First-principles data

With TM, we obtain for a neutral Mo-site vacancy in AlMoRh2 (P4/mmm) (32-atom cell) a mean density of states in a window of roughly ±0.4 eV centred on E_F of 0.529 states/eV per atom. With SevenNet-0 (machine-learned potential), we obtain for B4FeW7 (Imma) (middle pair) (remark: doubtful: the cell, or its vacuum, may be too small for this result) a pair binding energy (negative = bound) of 0.048 eV. Calculations on AsS2 (C2) with HSE06+D3 yield a mean layer spacing of 4.983 Å. With r2SCAN+D3(BJ)-ATM, we obtain for As substituting for Ge in W2GeSi3 (P21/m) (1 in 4) a mean density of states in a window of roughly ±0.4 eV centred on E_F of 0.166 states/eV per atom. With GGA-PBEsol, we obtain for AlMnV4 (P4/mmm) a minimum optical phonon frequency ω_min at the Γ point (imaginary modes negative) of 108.9 cm⁻¹. With GGA-PBEsol, we obtain for BiLuO3(100) (Pnma) (6.1 Å film) a VBM depth below vacuum of 5.51 eV. With r²SCAN, we obtain for a Ta-on-Nb substitution (site 1 of 2) in C5Hf2Nb3 (C2/m) (1 in 9) a lattice parameter a of 5.558 Å, a cell parameter along the b axis of 3.209 Å, a c lattice constant of 13.24 Å, a mean distance between the dopant and its 6 nearest neighbours of 2.244 Å and a relative variation of the volume per atom of -0.100 %. With HSE, we obtain for B4Fe3(010) (Immm) (7.4 Å film) a net spin moment of 0.80 Bohr magnetons per atom. Calculations on a neutral F vacancy (2-fold site) in K2NaCdF6 (I4/m) (30-atom cell) with r²SCAN (remark: doubtful: the average over energy may be far from the value at the Fermi level itself, and can even change the other way) yield a mean density of states in a window of roughly ±0.4 eV centred on E_F of 0.477 states/eV per atom. With vdW-DF-cx, we obtain for neutral antisite Cu on the Al sublattice (next to 6 Al and 4 Cu) in Al7Cu5Zr (C2) (26-atom cell) a mean density of states in a window of roughly ±0.4 eV centred on E_F of 0.268 states/eV per atom. Calculations on AuNi3Sn3(010) (Cm) (6.0 Å film) with GGA-PBEsol yield a WF of 4.60 eV. With WC, we obtain for a Cd-on-Ga substitution in C2GaSiTi4 (P-6m2) (1 in 4) a mean density of states in a window of roughly ±0.4 eV centred on E_F of 0.406 states/eV per atom. Calculations on Ni3Rh(100) (Pmmn) (8.2 Å film) with GGA-PBEsol yield a surface energy of 2.22 J/m2. Calculations on Te substituting for Se in Cd3Zn3S4Se2 (P-4m2) (1 in 4) with HSE yield a calculated largest eigenvalue gap in the neighborhood of the Fermi level of 1.841 eV and a calculated E_LUMO − E_HOMO of 1.841 eV. With HSE, we obtain for Ge2Ru2Sm (I4/mmm) a mean density of states in a window of roughly ±0.2 eV centred on E_F of 0.461 states/eV per atom, a spin polarisation of the electronic states near the Fermi level of 11.03 % and a maximum atom-resolved spin moment of 5.203 Bohr magnetons. With HISS, we obtain for Re2SSe3 (P-1) a calculated E_g of 1.91 eV. With r²SCAN, we obtain for a neutral Zn-site vacancy in Cl3TlZn (C2/m) (30-atom cell) a net magnetic moment of the simulation cell (spin only) of 2 Bohr magnetons and a maximum atom-resolved spin moment of 0.290 Bohr magnetons. Calculations on an isolated sheet of HgINO3 (Pnma) (1 layer) with LDA yield a calculated E_g of 2.34 eV. Calculations on the (110) surface of BaAg2SiSe2Te2 (Fmm2) (7.3 Å film) with GGA-PBEsol yield a VBM depth below vacuum of 5.03 eV. With mBEEF, we obtain for Ag3Mg4Rh2(10-10) (P-3m1) (7.7 Å film) a WF of 3.95 eV. With r²SCAN, we obtain for Ag2MgZn(110) (Fm-3m) (11.3 Å film) a mean distance to the closest neighbouring atom of 2.757 Å, a film thickness t from the outermost nuclear positions of 9.383 Å and a smallest interatomic separation of 2.735 Å. Calculations on an isolated sheet of niobium disulphide (R3m) (1 layer) with TM yield a calculated E_g of 0.00 eV. Experimentally, bulk NbS2 (2H, P63/mmc) has a band gap of 0 eV (a metal, no gap). Calculations on CoPtZn2 (Fm-3m) with GGA-PBEsol yield a bulk modulus of 195 GPa. Calculations on As2Ba4Cs3RbSb2 (I4mm) with r²SCAN yield an effective mass of electrons of 0.30 m₀.